Formula	Case	Method	Remark	Result
Be + Ta system (two neutral atoms in free space)	energies in the center-of-mass system, classical scattering by the repulsive branch of the lowest state identified	scalar-relativistic ωB97M-V	not checked against measurements	MTCS at 100 eV 2.35 Å²; MTCS at 300 eV 1.32 Å²; MTCS at 1000 eV 0.616 Å²; MTCS at 3000 eV 0.271 Å²
amorphous In-Ga-Zn oxide (In:Ga:Zn = 1:3:2)	O atom (neighbours Ga at 1.92 Å (which has 4 O), In at 2.17 Å (5 O), In at 2.22 Å (6 O), In at 2.47 Å (6 O)), defect-free, quenched sample 1	LAK ΔSCF on r2SCAN geometries	not checked against measurements; a learned potential made the glass	XPS chemical shift ΔE_b of the O 1s level relative to its mean in the defect-free film -0.01 eV
Nb at the bcc-Mo Σ17 (530)[001] symmetric tilt grain boundary	0.87 nm² per solute atom	DFT (PBEsol)	only its sign in r2SCAN was checked against measurements	solute-induced change in the work of separation per solute atom in the Rice-Wang model, solute staying where cleavage leaves it (negative = embrittling) 0.04 eV
Al + V system (two neutral atoms in free space)	lowest electronic state found, unrestricted calculation	scalar-relativistic Hartree-Fock	unlike r2SCAN's	net number of unpaired electrons at 1.5 Å 6; net number of unpaired electrons at 1.6 Å 6
bixbyite indium oxide	defect pair of a C atom occupying an O lattice site and a Mo atom occupying an In lattice site, charge +1, C1 symmetry, local vibrational mode: the only one, mainly a stretch of Mo-C	HSE06 at r2SCAN's lattice	its lab check passed, but had no case like this	ν_harm 1030 cm-1
interstitial oxygen in low-density amorphous InGaZnO4 (5.53 g/cm³)	site hosting a peroxo group at defect charge 0, one O having Zn and In neighbors at 1.96 and 2.13 Å respectively, its partner three In at 2.18, 2.24 and 2.33 Å	HSE06 hybrid DFT	a learned potential made the glass; not checked against measurements, and a related check on crystals missed; the RPA puts such levels lower in energy; one site in one model; includes a lasting rearrangement of the glass	transition level ε(0/2-) measured down from the CBM 0.71 eV
Si(100)-(2×1) with two Cl per dimer, one on each dimer atom	reaction GeCl4 → GeCl3* + Cl* (opening one of the surface's Si-Si bonds), 1.18 nm² periodic slab model	rev-vdW-DF2//r2SCAN+rVV10	r2SCAN+rVV10 missed its lab check on barriers; a higher saddle may lie on the way; its electronic state is in doubt; the saddle covers only part of the step	activation energy E_a referenced to the adsorbed state 1.91 eV; apparent activation energy relative to the separated reactants 1.64 eV
WCp2H2 adsorbed on bare Cu(111)	intact molecule, surface coverage 1.14 nm^-2	r2SCAN+rVV10	-	E_def,surf 0.16 eV; energy cost of distorting the adsorbate from its free geometry to its adsorbed geometry 0.27 eV; interaction energy of the deformed adsorbate and surface -1.78 eV; non-local dispersion part of the adsorption energy -0.73 eV
ZrO2:(Y,F) in the polar Pca2₁ phase, 3.12% cation-site Y and 1.56% anion-site F	stress-free, Zr31YO63F SQS supercell, one configuration	r2SCAN meta-GGA	-	orientationally averaged static dielectric constant, clamped cell 25.5; ε_11^S (static, a = long axis) 21.6; ε_22^S (static) 27.6; static k value along the polar c axis at fixed strain 27.4
Si–O bond-breaking reaction in the etching of SiO2 by aqueous HF2⁻ with NH4⁺, modeled by the Si(OH)3-OSiH3 cluster	extra explicit H2O: 3, etchant: 1 mol/L, preassociated, mechanism: associative	ωB97M-V/C-PCM//B3LYP-D4	this method missed its lab check	reactant-complex free energy at 25 °C, referenced to the free reactants 11.7 kJ/mol; Gibbs free energy of the first transition state (Si-F bond formation) relative to the separated reactants at 25 °C 52.1 kJ/mol; free-energy difference at 25 °C (first intermediate, an adduct, minus separated reactants) 36.1 kJ/mol; G(INT2, adduct) − G(separated reactants) at 25 °C 35.1 kJ/mol; Gibbs energy ΔG of the Si–O bond-breaking transition state TS3 at 25 °C referenced to infinitely separated reactants 43.0 kJ/mol; Gibbs free energy of the product complex relative to the separated reactants at 25 °C 13.6 kJ/mol
CN adsorbate on Ru(0001)	-	optB88-vdW//rev-vdW-DF2	the same calculation in rev-vdW-DF2 missed its lab check	formation energy E_f with respect to gaseous CH4, NH3 and H2 1.68 eV
Σ17 (223)[1-10] symmetric tilt grain boundary in CsCl-type NiAl	-	r2SCAN + Landauer transport	this method missed its lab check on pure metals' clean boundaries	area-normalized resistance 0.632 fΩ m²; average probability of electron reflection 40.3 %; Landauer G/A 0.6375 ×10¹⁵ S/m²
CH3CH2CH2CH adsorbed on Ni(111)	-	rev-vdW-DF2	-	smallest bond length between C of the adsorbate and Ni of the surface 1.91 angstrom; smallest bond length between H of the adsorbate and Ni of the surface 1.65 angstrom; adsorbate C–H bond length 1.19 angstrom; longest C-C bond length in the adsorbate 1.54 angstrom
bare (100) face of TiN	reaction W(CO)6 → W(CO)5* + CO* at a full inhibitor layer of butanethiol (bound by BuSH → C4H9S* + ½ H2; 5.6 per nm²), less one molecule per cell,, 1.78 nm² periodic slab model	rev-vdW-DF2//r2SCAN+rVV10	not checked against measurements; other bonds change too; the reference layer relaxed to a lower form	energy change of reaction from isolated reactants to adsorbed products 1.35 eV
Na + Re system (two neutral atoms in free space)	lowest electronic state found, unrestricted calculation	scalar-relativistic r2SCAN	-	net number of unpaired electrons at 2 Å 4; net number of unpaired electrons at 2.2 Å 4; net number of unpaired electrons at 2.4 Å 4
the gas-phase dissociative electron attachment e⁻ + SiCl2(AsH3) → SiCl(AsH3) + Cl⁻	-	PBE0-D3(BJ)//ωB97X-D3(BJ)	not checked against measurements	thermodynamic energy threshold E_thr at 0 K 0.62 eV
SiI2OC(CH3)(CHC(CH3)(O))(ads) → acac(ads) + SiI2(ads) on NiSi(111) (Ni/Si-terminated)	acac: acetylacetonate	rev-vdW-DF2	not checked against measurements; the surface itself rearranges; a bond is so stretched that an adsorbate may be little more than its pieces	Δ_rE for separately adsorbed species -0.33 eV
CH3C(CH2)(CH3)N surface species on an Al3Ta(110) slab with aluminum termination	-	r2SCAN+rVV10//rev-vdW-DF2	the same calculation in rev-vdW-DF2 missed its lab check	formation energy E_f with respect to gaseous CH4, NH3 and H2 2.88 eV
gas-phase reaction InMe3(NH3) → InMe3 + NH3	-	ωB97M-V//PBE0-D3(BJ) in PySCF	this method missed its lab check	bond dissociation enthalpy, ΔH_298 61.1 kJ/mol
perovskite-structured KNbO3	pseudomorphic (001) layer, in-plane strain ε_xx = ε_yy = 0%, R3m, pseudocubic axes b ≥ a, one domain, constant-strain conditions at 0 K	DFT-LDA	the same calculation in r2SCAN+rVV10 missed its lab check; the cell is polar, so this may be a frozen ferroelectric's response	smallest eigenvalue of the static dielectric tensor 52.0; principal static dielectric constant ε_2 (ε_1 ≤ ε_2 ≤ ε_3) 91.4; maximum principal static relative permittivity 93.4
gadolinium and fluorine co-doped monoclinic ZrO2 (P21/c) with cation-site and anion-site dopant fractions of 6.25% and 3.12% respectively	stress-free, Zr30Gd2O62F2 SQS supercell, one configuration	HSE06 hybrid DFT	not checked against measurements	minimum pseudocubic lattice parameter 5.182 angstrom; intermediate pseudocubic lattice parameter 5.211 angstrom; longest cell edge in the pseudocubic setting 5.354 angstrom
Ga0.75Sc0.25N (wurtzite), Gd content 2.08% of cation sites	zero external stress, single Ga35Sc12GdN48 SQS cell, concerted ferroelectric switching via layered hexagonal geometry	r2SCAN+rVV10	4f levels left out	volume per cation site (TS) 23.34 Å^3; saddle-point c/a ratio 1.334; theoretical band gap (at the transition state) 1.93 eV
gas-phase dissociative ionization e⁻ + ZrF4(OMe2) → ZrF3(OMe2)⁺ + F + 2 e⁻	-	r2SCAN-D4//ωB97X-D3(BJ)	not checked against measurements	thermodynamic energy threshold E_thr at 0 K 12.50 eV
gas-phase dissociation CH3CHFCH3 → iPr + F	parent molecule: 2-fluoropropane	r2SCAN-D4//ωB97X-D3(BJ)	not checked against measurements	dissociation energy at 0 K 4.70 eV